Computed values

## CaLa2CBi (P4/mmm)
r2SCAN results
a: 5.229 Å
unit-cell edge length c: 5.051 Å

## orthorhombic SbTaO4 (Pnna), substitutional nitrogen on the oxygen site (2-fold site), dopant: N, 6.25%
HSE06 results
a: 5.594 Å
unit-cell edge length c: 4.947 Å
average distance from the dopant site to its 2 nearest neighbors: 2.139 Å
atomic volume change ΔΩ/Ω0: 0.893 %

## beta-GaS
r2SCAN+D3(BJ) results
a: 3.577 Å
unit-cell edge length c: 15.47 Å
measured: a = 3.59, c = 15.44 Å (α, hexagonal)

## monoclinic Ga9Ag2Mg3 (C2/m)
r2SCAN results
a: 12.86 Å
lattice parameter b: 9.685 Å
unit-cell edge length c: 4.284 Å

## tetragonal SnGeSi (I-4m2), substitutional carbon on the germanium site, dopant: C, 10%
r2SCAN results
a: 4.100 Å
unit-cell edge length c: 17.51 Å
average distance from the dopant site to its 4 nearest neighbors: 2.140 Å
atomic volume change ΔΩ/Ω0: -4.113 %

## tetragonal Mo3W2Ta (P4/mmm), substitutional titanium on the tantalum site, sublattice concentration 1/4
r2SCAN results
a: 3.169 Å
unit-cell edge length c: 9.546 Å
average distance from the dopant site to its 8 nearest neighbors: 2.771 Å
atomic volume change ΔΩ/Ω0: -0.510 %

## tetragonal RhIrBaB2 (I-4m2)
r2SCAN results
a: 3.924 Å
unit-cell edge length c: 11.45 Å
density: 8.552 g/cm³
mean nearest-neighbor separation: 2.379 Å
min. internuclear distance: 2.107 Å

## ZrPtS3Te (P3m1), As substituting for S (site 3 of 3), 3.7% As
r2SCAN+rVV10 results
a: 3.726 Å
unit-cell edge length c: 11.46 Å
average distance from the dopant site to its 3 nearest neighbors: 2.502 Å
atomic volume change ΔΩ/Ω0: -0.116 %

## Ba4N2ClI (C2/m)
HSE06 results
a: 4.145 Å
unit-cell edge length c: 47.77 Å
density: 5.184 g/cm³
mean nearest-neighbor separation: 2.969 Å
mean nearest-neighbour (NN) distance of chlorine for a coordination number of 6: 3.337 Å

## orthorhombic Cu3Ca2O5 (Cmmm), substitutional barium on the calcium site, sublattice concentration 1/8
r2SCAN results
a: 3.866 Å
lattice parameter b: 19.16 Å
unit-cell edge length c: 3.279 Å
average distance from the dopant site to its 8 nearest neighbors: 2.683 Å
atomic volume change ΔΩ/Ω0: 3.568 %

## PdSnS (P213)
r2SCAN results
a: 6.174 Å
density: 7.258 g/cm³
mean nearest-neighbor separation: 2.514 Å
min. internuclear distance: 2.505 Å

## Cu2Al2STe3 (C2), Cl substituting for Te (site 1 of 2), 1 in 12
r2SCAN results
a: 12.85 Å
lattice parameter b: 5.885 Å
unit-cell edge length c: 5.900 Å
average distance from the dopant site to its 4 nearest neighbors: 2.936 Å
atomic volume change ΔΩ/Ω0: 0.498 %

## Eu2OI2 (Ibam), S substituting for O, 1 in 6
PBEsol results
a: 7.455 Å
lattice parameter b: 12.36 Å
unit-cell edge length c: 6.477 Å
average distance from the dopant site to its 4 nearest neighbors: 2.727 Å
atomic volume change ΔΩ/Ω0: 4.283 %

## CrCo8 (I4/mmm)
r2SCAN results
a: 7.507 Å
unit-cell edge length c: 3.525 Å

## tetragonal Cu2AuPt9 (P4/mmm), substitutional indium on the gold site, sublattice concentration 1/4
r2SCAN results
a: 3.902 Å
unit-cell edge length c: 11.75 Å
average distance from the dopant site to its 12 nearest neighbors: 2.815 Å
atomic volume change ΔΩ/Ω0: 0.225 %

## cubic GaCuAuSc (F-43m), substitutional silver on the copper site, sublattice concentration 1/8
r2SCAN results
a: 6.391 Å
average distance from the dopant site to its 8 nearest neighbors: 2.829 Å
atomic volume change ΔΩ/Ω0: 1.127 %

## triclinic BiN9 (P-1)
r2SCAN+D3(BJ) results
a: 6.441 Å
lattice parameter b: 6.782 Å
unit-cell edge length c: 6.831 Å

## Mg3La3Au2In (P-62m)
r2SCAN results
a: 7.693 Å
unit-cell edge length c: 4.588 Å
density: 7.051 g/cm³
mean nearest-neighbor separation: 3.056 Å
min. internuclear distance: 2.964 Å

## rhombohedral Y2C3N6 (R-3c), substitutional bismuth on the yttrium site, sublattice concentration 1/8
r2SCAN results
a: 6.486 Å
unit-cell edge length c: 29.75 Å
average distance from the dopant site to its 6 nearest neighbors: 2.440 Å
atomic volume change ΔΩ/Ω0: 1.104 %

## Mo2S2SeTe, substitutional bromine on the selenium site in a sheet, sublattice concentration 1/6
HSE06 results
a: 3.287 Å
lattice parameter b: 5.631 Å
thickness t measured between outermost atomic centres: 3.751 Å
average distance from the dopant site to its 3 nearest neighbors: 2.656 Å
per-atom area change ΔA/A0: 0.671 %

## cubic AlSr3O (Pm-3m)
r2SCAN results
a: 5.176 Å

## tetragonal SnRu2Zr (P4/mmm)
r2SCAN results
a: 4.479 Å
unit-cell edge length c: 3.320 Å

## D022 TaPd3 (I4/mmm)
r2SCAN results
a: 11.68 Å
unit-cell edge length c: 8.010 Å
measured: a = 3.88, c = 7.978 Å (D022)

## rhombohedral Hf5Sc3P8 (R-3m), substitutional chlorine on the phosphorus site (next to 4 Hf and 2 Sc), dopant: Cl, 12.5%
r2SCAN results
a: 7.468 Å
unit-cell edge length c: 18.32 Å
average distance from the dopant site to its 6 nearest neighbors: 2.838 Å
atomic volume change ΔΩ/Ω0: 1.616 %